amorphous indium gallium zinc oxide with an atomic ratio of In:Ga:Zn = 1:4:1, O atom (bonded to 1 In and 2 Ga; 3.13 Å from the defect) at an O vacancy holding one H (charge +1; as H on metal; the missing O was bonded to 1 In and 2 Ga; nearest metals Zn at 2.0 Å, In at 2.3 Å, Ga at 2.7 Å, Ga at 3.1 Å and Ga at 3.4 Å) / HSE06 on r2SCAN geometries (remark: such values missed their lab check; a learned potential made the glass; includes a lasting rearrangement of the glass) / electric quadrupole coupling constant C_Q of the O-17 nucleus 3.95 MHz
Mg-doped, O-deficient tetragonal HfO₂ (P42/nmc) with Mg on 3.12% of cation sites and compensating vacancies on 1.56% of O sites, εxx = εyy = 0% referred to the polar phase's (111) plane, this phase's own lowest-energy orientation, one SQS realization, Hf₃₁MgO₆₃ / r2SCAN meta-GGA (remark: the same calculation in r2SCAN+rVV10 missed its lab check; the tetragonal cell is distorted, and is tetragonal only on average) / average low-frequency dielectric constant at constant strain 31.4 / static ε^S33 in the film frame, fourfold axis at ~55° to the film normal 33.6 / lowest principal low-frequency permittivity at constant strain, electronic plus ionic 22.3 / intermediate principal value of the clamped static dielectric tensor 30.8 / largest principal static εr at constant strain 41.2
SiF3CH3 adsorbed on W(110) / detailed balance with unit sticking on rev-vdW-DF2 (remark: this method missed its lab check on binding energies) / log10 of the desorption rate constant in s⁻¹ at 200 °C 12.7 / log10 of the desorption rate constant in s⁻¹ at 300 °C 13.0 / log10 of the desorption rate constant in s⁻¹ at 400 °C 13.3
CH₂CHCH₂ + O → CH₂CHCH + OH reaction with all species adsorbed on Mo(110) / harmonic transition-state theory on r2SCAN+rVV10//rev-vdW-DF2 (remark: the same calculation in rev-vdW-DF2 missed its lab check on barriers) / log10 of the forward rate constant in site⁻¹ s⁻¹ at 200 °C and unit coverages -0.9 / log10 of the forward rate constant in site⁻¹ s⁻¹ at 300 °C and unit coverages 1.5 / log10 of the forward rate constant in site⁻¹ s⁻¹ at 400 °C and unit coverages 3.3 / log10(k_rev/s⁻¹) at 300 °C, per site at unit coverages 8.1
an O vacancy with added NH near the interface of amorphous SiO2 on amorphous InGaZnO4 (model 2), 1.7 Å into the amorphous SiO2 from interface 1 / HSE06 hybrid DFT (remark: one site in one model; the passivant doesn't stay bonded at the defect; includes a wider rearrangement of the stack; this method missed its lab check) / thermodynamic charge-state transition energy (+3/+2) measured from the valence band top of amorphous InGaZnO₄ 0.63 eV
Ge [Fd3̄m, cubic], antimony at a substitutional germanium site at the extrinsic stacking fault on the (111) plane, q = 0, impurity together with the carrier it contributes, as at high dopant concentration / HSE06 on r2SCAN geometries (VASP) (remark: not checked against measurements; the cell has little or no gap) / E_seg at the site nearest the fault plane, negative for binding -0.018 eV / segregation energy at the lowest-energy site near the fault (negative = bound) -0.048 eV
CF₃ on the 0.25 ML hcp-O (2×2) precovered Ru(0001) surface, molecularly adsorbed at 0.99 per nm² / vdW-DF2 (remark: not checked against measurements) / adsorption energy (negative if bound) -1.94 eV
HfO₂ (Pca2₁), (101)-oriented film, +2% biaxial strain / r2SCAN+rVV10 / average transverse effective charge Z*T of Hf 5.21 e / average transverse effective charge Z*T of O -2.60 e
bare (111)-oriented copper surface, surface Cu atom (bonded to 9 Cu, and to C of the adsorbate; 0.1 Å above the adsorbate-free surface's top heavy atom; one of 6 alike) beside reacted InMe3 (split into CH3In (on Cu) and 2 × CH3 (on Cu)), coverage 1.14 × 10¹⁴ cm⁻² / r2SCAN+rVV10 (remark: other products may be lower) / length of the shortest copper–copper bond 2.49 angstrom / longest Cu–Cu bond length 2.56 angstrom / Cu–C(ads) bond length 2.19 angstrom
Si(111), with one OH on each top Si atom, recoil ejection of Si(OH) from the surface, kick along the outward normal to the group Si(OH) as a whole, which has 3 Si-Si bonds to the surface and whose Si lies 2.15 Å below the highest atom, 1.15 nm² cell at 0 K / PBEsol on r2SCAN geometries (remark: the same calculation in r2SCAN missed its lab check on differences between elements' cohesive energies) / neutral Si(OH) removal energy at frozen geometry 5.91 eV
gas-phase dissociation IrCp(C2H4)(CO) → IrCp(C2H4) + CO / r2SCAN-D4//ωB97X-D3(BJ) (remark: not checked against measurements) / bond dissociation energy D_0 2.95 eV
gas-phase dissociative ionization e⁻ + ZrCpCl → ZrCp + Cl⁺ + 2 e⁻ / PBE0-D3(BJ)//ωB97X-D3(BJ) (remark: not checked against measurements; a ground state's spin is unsure) / thermochemical reaction threshold ΔE(0 K) 18.44 eV
scission of chemisorbed RuH(PF₃)₂ into adsorbed Ru(PF₃)₂ and adsorbed H on CsCl-type RuSi(110) with Ru/Si termination / RPBE//rev-vdW-DF2 (remark: this method puts whole depositions too far uphill) / reaction energy with each species adsorbed separately 0.31 eV
amorphous oxide of In and Zn in the atomic ratio 5:1, In atom (bonded to 5 O at 2.04 to 2.35 Å), melt-quench model no. 2, without defects / HSE06 on r2SCAN geometries (remark: such values missed their lab check, which had only other elements; a learned potential made the glass) / indium-115 quadrupolar coupling C_Q 282 MHz
amorphous Ta2O5 with 4.7 OH per nm², reaction Ru(tmm)(CO)3 → Ru(tmm)(CO)2* + CO (Ru(tmm)(CO)3 = tricarbonyl(trimethylenemethane)ruthenium) at a full inhibitor layer of bis(dimethylamino)dimethylsilane (bound by SiMe2(NMe2)2 + H* → SiC4H12N* + C2H7N; 3.1 per nm²), less one molecule per cell,, 1.27 nm² cell, gas at 10 Pa / transition-state theory on HSE06-D3(BJ)//r2SCAN+rVV10 (remark: not checked against measurements; one patch of a glass that a learned potential made; other bonds change too; the slab has a lower form; with estimated vibrations) / log10 of the net rate per site in s⁻¹ at 150 °C, for this reaction in the absence of competing ones -17.4 / log10 of the net rate per site in s⁻¹ at 250 °C, for this reaction in the absence of competing ones -14.2 / log10 of the net rate per site in s⁻¹ at 350 °C, for this reaction in the absence of competing ones -12.1
(111) surface of TiN with a full oxygen overlayer where the next nitrogen layer would lie and hydrogen on every third oxygen atom, O atom (in HO2; bonded to H and O, and to Ti of the surface) of reacted O2 (turned into HO2 (with H from the slab, on Ti)), coverage 1.08 × 10¹⁴ cm⁻² / r2SCAN on r2SCAN+rVV10 geometries (remark: an idealized termination; other products may be lower) / atoms-in-molecules (AIM) charge on O in the ground state -0.67 e / Bader charge on O in the core-hole state, including the charge of the hole -0.60 e / adsorbate Bader electron gain in the core-hole state (overstates charge transfer) 0.86
decomposition of surface-bound SiFCH₃ to surface-bound SiCH₃ and fluorine adatom on Ir(111) / rev-vdW-DF2 (remark: not checked against measurements) / reaction energy with each species adsorbed separately 1.05 eV
bare (111)-oriented rhodium surface, surface Rh atom (bonded to 2 H and 9 Rh; level with the adsorbate-free surface's top heavy atom) beside reacted H2 (split into 2 × H (on Rh)), coverage 1.01 × 10¹⁴ cm⁻² / r2SCAN+rVV10 (remark: other products may be lower) / Rh–H bond length 1.84 angstrom / length of the shortest rhodium–rhodium bond 2.66 angstrom / longest Rh–Rh bond length 2.75 angstrom
gas-phase silylation Co(acac)2 + SiH4 → Co(SiH3)(acac) + Hacac, Hacac: acetylacetone (enol), acac: acetylacetonate / ωB97X-D3(BJ) / activation entropy at 298 K and 1 bar (from separated reactants, quartet path) -118.7 J/(mol K) / zero-point contribution to the activation enthalpy (from separated reactants, quartet path) -4.0 kJ/mol
Gd/F co-substituted polar orthorhombic ZrO₂, Gd at 12.5% of the cation sublattice and F at 6.25% of the anion sublattice, 0 GPa, Zr₂₈Gd₄O₆₀F₄ quasirandom supercell, single configuration / r2SCAN+rVV10 / average low-frequency dielectric constant at constant strain 24.3 / ε11^S (static, a = long axis) 20.9 / clamped static relative permittivity along b 25.3 / polar-axis (c) static dielectric constant, strain-clamped 26.6
bare c(4×4)β-reconstructed GaAs(001) surface, reaction H2O(g) → OH* + H* (dissociative adsorption) at the two atoms of one dimer (bare As and bare As), site: central dimer of a block, cell area: 1.28 nm² / transition-state theory on r2SCAN+rVV10 (remark: this method missed its lab check on barriers) / log10 of the gas-surface reaction rate in s⁻¹ per free site at a reactant gas pressure of 1 Torr and 400 °C -10.3 / log10 of the gas-surface reaction rate in s⁻¹ per free site at a reactant gas pressure of 1 Torr and 550 °C -7.9 / log10 of the gas-surface reaction rate in s⁻¹ per free site at a reactant gas pressure of 1 Torr and 700 °C -6.1 / log10[k(400 °C)/s⁻¹], starting from the adsorbed state -3.5 / log10[k(550 °C)/s⁻¹], starting from the adsorbed state -0.8
monoclinic ZrO₂ [P2₁/c, monoclinic], Mg dopant on a Zr site, charge -1, spin 1/2, about C1 symmetry, nucleus: O with 3 Zr at 2.05 to 2.20 Å, 2.71 Å from the atom with the most spin / HSE06 hybrid DFT (remark: this charge is never the stable one) / ¹⁷O A-tensor eigenvalue of smallest magnitude -2.11 MHz / intermediate-magnitude principal value of the ¹⁷O hyperfine tensor -2.49 MHz / principal component of A(¹⁷O) with the largest absolute value -27.3 MHz / core contribution to the ¹⁷O Fermi contact term 6.92 MHz
the gas-phase dissociative electron attachment e⁻ + BMe3(NCMe) → BMe2(NCMe) + CH3⁻, NCMe: acetonitrile / CCSD(T)//ωB97X-D3(BJ) (remark: not checked against measurements) / thermochemical reaction threshold ΔE(0 K) 2.71 eV
Ga-doped monoclinic Hf₀.₅Zr₀.₅O₂ (P21/c) with Ga on 18.8% of cation sites and charge-compensating vacancies on 4.69% of O sites, 0 GPa, Hf₁₃Zr₁₃Ga₆O₆₁ quasirandom supercell, single configuration / r2SCAN+rVV10 / effective coordination number of oxygen 3.2 / mean bond length around O 2.085 angstrom
single Ni adatom on 1L-WSe₂ / transition-state theory on r2SCAN+rVV10 (remark: this method missed its lab check on barriers) / hop frequency per pathway in the easiest direction at 25 °C 6.4e-06 s⁻¹ / hop frequency per pathway in the easiest direction at 100 °C 0.026 s⁻¹ / hop frequency per pathway in the easiest direction at 250 °C 340 s⁻¹ / hop frequency per pathway in the easiest direction at 400 °C 66000 s⁻¹
an O vacancy in amorphous In-Ga-Zn oxide (In:Ga:Zn = 1:1:2), 162-atom sample no. 4 / HSE06 hybrid DFT (remark: a learned potential made the glass; not checked against measurements; the RPA puts such levels lower in energy) / E_CBM − ε(+2/0), each charge state in its own ground-state site 0.12 eV
ReAl12 [Im-3], r2SCAN structure / r2SCAN with spin–orbit coupling + Boltzmann transport with a constant mean free path (remark: the same calculation in r2SCAN missed its lab check) / apparent carrier concentration from the magnitude of the mean Hall coefficient at 295 K 0.646 ×10²² cm⁻³ / carrier Hall mobility normalised to a mean free path of 1 nm at 295 K 4.11 cm²/(V s)
H-saturated 4H-SiC(0001), reaction SiCl2(g) + H* → SiHCl2* (insertion in a surface bond) at a surface Si atom, 0.98 nm² supercell / ωB97M-V//r2SCAN+rVV10 with a CCSD(T) cluster correction (remark: not checked against measurements) / activation energy from the adsorbed state 0.83 eV / transition state energy with respect to the isolated reactants 0.56 eV / reverse reaction barrier 1.83 eV / overall activation energy, largest rise from any state to a later one 0.83 eV
acetic acid adsorbed on bare NiSi(010), in the setting Pnma, whose b is the shortest axis, molecularly adsorbed at 0.89 per nm² / r2SCAN+rVV10 (remark: the thin slab distorts; the surface is metastable, as it has a lower form; at best metastable, as a reacted form is lower in r2SCAN+rVV10) / E_def(surface) 0.29 eV / molecular deformation energy on adsorption 3.20 eV / interaction term of the adsorption energy, with adsorbate and surface in their deformed geometries -5.44 eV / dispersion component of the adsorption energy from the nonlocal correlation functional -0.35 eV
splitting of the silicon model compound SiHF₂-SiH₃ at the Si-Si bond by the F⁻ anion in water, 3 additional explicit H₂O, etchant at 1 mol L⁻¹, associative reaction path / PBE0-D3(BJ)/SMD//B3LYP-D4 (remark: this method missed its lab check) / G_rel of the reactant complex (RC) at 25 °C, with the infinitely separated reactants set to zero 35.1 kJ mol⁻¹ / Gibbs energy of activation Δ‡G for TS1 measured from the isolated reactants (formation of the Si-F bond, 25 °C) 34.1 kJ mol⁻¹ / relative free energy ΔG of the adduct IM1 at 25 °C (separated reactants taken as zero) -8.3 kJ mol⁻¹ / relative free energy of TS2 at 25 °C (Si-O bond formation, separated reactants taken as zero) 26.8 kJ mol⁻¹ / ΔG of the second intermediate vs. separated reactants (adduct, 25 °C) 23.7 kJ mol⁻¹ / Gibbs energy of the third transition state relative to the separated reactants (Si-Si breaks, 25 °C) 60.2 kJ/mol
amorphous indium gallium zinc oxide with an atomic ratio of In:Ga:Zn = 2:3:1, O atom (bonded to 2 In and 1 Ga at 1.87 to 2.14 Å), melt-quench model no. 2, without defects / r2SCAN meta-GGA (remark: such values missed their lab check; a learned potential made the glass) / electric quadrupole coupling constant C_Q of the O-17 nucleus -4.16 MHz / η (EFG) 0.89
pseudomorphic Co film on Ni(110), 2 ML thick / r2SCAN+rVV10 (remark: the program warned about an electronic state) / work function 4.42 eV / shortest adlayer–Ni(substrate) interatomic distance, first adlayer 2.47 angstrom / Bader charge q per atom, first atomic layer 0.03 e / absolute Hirshfeld spin moment per atom of the top layer 2.01 Bohr magnetons / first moment of the top layer's d-projected DOS relative to EF -1.85 eV